DFT results

| compound | case | functional | B(central)–N(leaving) Wiberg index | central B atomic charge (IAO) [e] | leaving N atom charge (IAO) [e] |
|---|---|---|---|---|---|
| third transition state in the aqueous cleavage of the B-N bond of B(OH)2-NHBH2 (a cluster model of boron nitride) by water | 3 further explicit waters, in pure water, associative path; at this point: B-N breaks | ωB97M-V/SMD//B3LYP-D4 | 0.36 | 0.91 | -0.77 |